With r2SCAN+rVV10, we obtain for the reaction O-H* + SiH(NMe2)3 → O-SiH(NMe2)2* + HNMe2 (first ligand exchange) on amorphous SiO2 with 4.1 OH/nm² (A = 1.45 nm² per surface cell) (remark: not checked against measurements; one patch of a glass that a learned potential made) an energy of adsorption before reaction, with negative values for bound states of -1.26 eV, an energy of the separated products relative to the separated reactants of -0.98 eV, a reaction energy at the most stable site found, from separated reactants to separated products of -1.40 eV, a product-complex energy relative to the separated reactants (products adsorbed, not yet desorbed) of -1.23 eV and a desorption energy of the gas-phase product of 0.25 eV.

With HSE06-D3(BJ)//r2SCAN+rVV10, we obtain for the reaction PH3(g) → PH2* + H* (dissociative adsorption) at the two atoms of the upper terrace's last dimer (bare Si and bare Si) on Si(001)-(2×1):H surface with SB steps of the rebonded type, bare only at the reaction site (A = 4.73 nm² per surface cell) (remark: not checked against measurements) an energy of adsorption before reaction, with negative values for bound states of -1.03 eV and a ΔE_rxn from the separated reactants to the product of -2.40 eV.

Calculations on the reaction N-H* + SiH2(NEt2)2 → N-SiH2(NEt2)* + HNEt2 (first ligand exchange) on β-Si3N4(0001) with 6.0 NH2 and 6.0 NH per nm² (1.50 nm² cell) with rev-vdW-DF2//r2SCAN+rVV10 (remark: not checked against measurements) yield an energy of adsorption before reaction, with negative values for bound states of -0.56 eV, an energy of the separated products relative to the separated reactants of -0.40 eV, a reaction energy at the most stable site found, from separated reactants to separated products of -0.43 eV, a product-complex energy relative to the separated reactants (products adsorbed, not yet desorbed) of -0.70 eV and a desorption energy of the gas-phase product of 0.29 eV.

With HSE06-D3(BJ)//r2SCAN+rVV10 with a CCSD(T) cluster correction, we obtain for the reaction SiH2Cl2(g) → SiH2Cl* + Cl* (dissociative adsorption) at two bonded surface atoms (bare Ge and bare Ge) on otherwise hydrogen-terminated Si(110) surface (A = 1.25 nm² per surface cell) (remark: not checked against measurements) an energy of adsorption before reaction, with negative values for bound states of -0.42 eV and a ΔE_rxn from the separated reactants to the product of -1.76 eV.

Calculations on the etch step (*Ge)GeCl3 + Cl(g) → *Ge• + GeCl4(g) (Cl• breaking the last Ge-Ge back bond; once the site has reacted with 2 Cl2) on Ge(100)-(2×1) passivated with one Cl per dimer atom (two per dimer) (surface area of 1.28 nm² per cell) with RPBE//r2SCAN+rVV10 (remark: not checked against measurements; includes the strain of a crowded layer; without the halogen atom's spin-orbit coupling) yield an energy of adsorption before the reaction step (negative if bound) of -0.11 eV, a ΔE (separated reactants → separated products) of -4.74 eV and a final-state energy before desorption, relative to the separated reactants of -4.53 eV.

With HSE06-D3(BJ)//r2SCAN+rVV10, we obtain for the reaction H2(g) + Cl* → H* + HCl(g) (exchange with a surface group; the two bonds swap partners) at a surface C atom at a step's edge on otherwise hydrogen-terminated 4H-SiC(0001) surface with steps one bilayer high (C-H at a neighbouring site, 2.62 nm² periodic surface cell) (remark: not checked against measurements) an energy of adsorption before reaction, with negative values for bound states of -0.08 eV.

With r2SCAN+rVV10, we obtain for the reaction O-SiHCl2* + H2O → O-SiHCl(OH)* + HCl (co-reactant's ligand exchange; following O-H* + SiHCl3 → O-SiHCl2* + HCl; the grafted Si is bonded to one O of the surface) on amorphous InGaZnO4 with 6.9 OH/nm² (A = 1.16 nm² per surface cell) (remark: not checked against measurements; one patch of a glass that a learned potential made) an energy of adsorption before reaction, with negative values for bound states of -0.80 eV, an energy of the separated products relative to the separated reactants of -0.20 eV, a reaction energy at the most stable site found, from separated reactants to separated products of -0.38 eV, a product-complex energy relative to the separated reactants (products adsorbed, not yet desorbed) of -0.28 eV and a desorption energy of the gas-phase product of 0.09 eV.